Calculated properties

Formula, Symmetry, Theory, CBM effective mass [mₑ]
Tl₂SnCl₅F, "I4mm, No. 107", r2SCAN+rVV10, 0.52